Task: estimate the r2SCAN+rVV10 result for Pb(100) on Sb₂AsS₂(201̄) (remark: this method failed a lab check: work of separation).
Answer: interface separation energy 0.514 J m⁻²

Task: estimate the r2SCAN+rVV10 result for hexagonal NbN(101̄0) on WSi₂(001).
Answer: interface separation energy 2.21 J m⁻², closest atomic contact across the interface 1.85 Å and contact potential difference 1.02 eV

Q: What does r2SCAN+rVV10 give for RuAl(110) on Y2O3(110) (bixbyite structure) (remark: this method failed a lab check: a work of adhesion's change between two substrates)?
A: The work of interfacial separation per unit area is 1.36 J m⁻², the interfacial work of adhesion (bounded above by 2γ of the metal) is 1.36 J m⁻² and the equilibrium wetting angle θ_eq is 120 °.

Task: estimate the r2SCAN+rVV10 result for Im-3m Ta(100) on Pm-3m LaAlO3(100), fit 2 (remark: this method failed a lab check: work of separation).
Answer: interface separation energy 2.18 J m⁻²

Task: estimate the r2SCAN+rVV10 result for bilayer CoNiS4 (remark: this method failed a lab check: work of separation).
Answer: separation work 0.934 J m⁻²

Q: What does r2SCAN+rVV10 give for PbS(100) on CaHBr(001)?
A: The interface separation energy is 0.242 J m⁻², the closest atomic contact across the interface is 3.53 Å and the interfacial dipole is -0.0359 eV.

Task: estimate the r2SCAN+rVV10 result for MgO(100) on SiC(110) (F4̄3m).
Answer: interface separation energy 1.85 J m⁻², closest atomic contact across the interface 1.74 Å and interfacial dipole -2.40 eV

Q: What does r2SCAN+rVV10 give for HoS(100) on fcc Co(100)?
A: The interface separation energy is 2.06 J m⁻², the closest atomic contact across the interface is 2.50 Å and the contact potential difference is -2.11 eV.

Task: estimate the r2SCAN+rVV10 result for InP(100) on NaBr(100).
Answer: interface separation energy 0.512 J m⁻², closest atomic contact across the interface 2.94 Å and interfacial dipole 1.04 eV

Q: What does r2SCAN+rVV10 give for F-43m SiC(110) on P21/c La2Si2O7(011)?
A: The interface separation energy is 1.29 J m⁻², the closest atomic contact across the interface is 1.66 Å and the interfacial dipole is 4.14 eV.

Task: estimate the r2SCAN+rVV10 result for tetragonal PbTiO₃(100) on DyNiSb(100).
Answer: interface separation energy 1.63 J m⁻², closest atomic contact across the interface 1.83 Å and interfacial dipole -0.194 eV

Q: What does r2SCAN+rVV10 give for δ-NbN(100) on MgO(100), lattice match 2 (remark: this method failed a lab check: work of separation)?
A: The interface separation energy is 2.29 J m⁻².

Task: estimate the r2SCAN+rVV10 result for K₂Te(111) on Tl₂PtCl₆(111).
Answer: interface separation energy 0.330 J m⁻², closest atomic contact across the interface 3.13 Å and interfacial dipole -1.59 eV

Q: What does r2SCAN+rVV10 give for YNiSb(110) on LiBr(110)?
A: The interface separation energy is 0.584 J m⁻², the closest atomic contact across the interface is 2.49 Å and the interfacial dipole is 0.791 eV.

Q: What does r2SCAN+rVV10 give for RbTmO₂(0001) on MgO(100)?
A: The interface separation energy is 0.141 J m⁻², the closest atomic contact across the interface is 4.26 Å and the interfacial dipole is -0.374 eV.

Q: What does r2SCAN+rVV10 give for SnO₂(100) on PbS(100)?
A: The interface separation energy is 0.386 J m⁻², the closest atomic contact across the interface is 2.76 Å and the interfacial dipole is 1.05 eV.